First-principles data

Compound & Space group & System & Method & Remark & Result \\
\hline
polar orthorhombic hafnium(IV) oxide & Pca21, no. 29 & nearest-neighbor F_O–V_Hf pair, in its lowest form at each charge & DD-r2SCAN & not checked against measurements & lowest diagonal component of the elastic dipole tensor in its principal axes, for charge state -3 and a Fermi level at the valence band edge (positive if it swells the crystal) 4.5 eV; P_2 (principal elastic dipole components ordered P_1 ≤ P_2 ≤ P_3, positive = expansive), q = -3, E_F = E_VBM 13.5 eV; largest elastic dipole eigenvalue at charge -3, Fermi energy at the valence-band maximum (positive if the lattice expands) 15.2 eV \\
aluminium nitride & - & Hf_i center, in the lowest form on its migration path & HSE06 & a rival form or path lies close; not checked against measurements & lowest diagonal component of the elastic dipole tensor in its principal axes, for charge state +2 and a Fermi level at the valence band edge (positive if it swells the crystal) 22.4 eV; P_2 (principal elastic dipole components ordered P_1 ≤ P_2 ≤ P_3, positive = expansive), q = +2, E_F = E_VBM 22.7 eV; largest elastic dipole eigenvalue at charge +2, Fermi energy at the valence-band maximum (positive if the lattice expands) 43.0 eV \\
4H-carborundum & P63mc, no. 186 & nearest-neighbor N_C–O_i pair, in its lowest form at each charge & r2SCAN & not checked against measurements & lowest diagonal component of the elastic dipole tensor in its principal axes, for charge state -1 and a Fermi level at the valence band edge (positive if it swells the crystal) 9.3 eV; P_2 (principal elastic dipole components ordered P_1 ≤ P_2 ≤ P_3, positive = expansive), q = -1, E_F = E_VBM 10.0 eV; largest elastic dipole eigenvalue at charge -1, Fermi energy at the valence-band maximum (positive if the lattice expands) 12.2 eV \\
elemental silicon & - & nearest-neighbor Al_Si–Al_Si pair, in its lowest form at each charge & r2SCAN & the pair may not be bound & lowest diagonal component of the elastic dipole tensor in its principal axes, for charge state -2 and a Fermi level at the valence band edge (positive if it swells the crystal) 6.3 eV; P_2 (principal elastic dipole components ordered P_1 ≤ P_2 ≤ P_3, positive = expansive), q = -2, E_F = E_VBM 6.6 eV; largest elastic dipole eigenvalue at charge -2, Fermi energy at the valence-band maximum (positive if the lattice expands) 6.6 eV \\
corundum (aluminum(III) oxide) & - & Hf_Al center, in its lowest form at each charge & r2SCAN & the supercell may bias an open shell's anisotropy; not checked against measurements & lowest principal elastic dipole moment at charge 0 (positive sign: defect expands the lattice) 11.0 eV; intermediate principal elastic dipole component, charge 0 (sign convention: positive = expansive) 21.6 eV; elastic dipole tensor, max. principal value (q = 0, > 0 for expansion) 21.6 eV \\
β-Ga2O3 & C2/m & Fe on Ga's site, in its lowest form at each charge & HSE06 & the supercell may bias an open shell's anisotropy; not checked against measurements & lowest diagonal component of the elastic dipole tensor in its principal axes, for charge state -1 and a Fermi level at the valence band edge (positive if it swells the crystal) 5.3 eV; P_2 (principal elastic dipole components ordered P_1 ≤ P_2 ≤ P_3, positive = expansive), q = -1, E_F = E_VBM 5.3 eV; largest elastic dipole eigenvalue at charge -1, Fermi energy at the valence-band maximum (positive if the lattice expands) 7.4 eV \\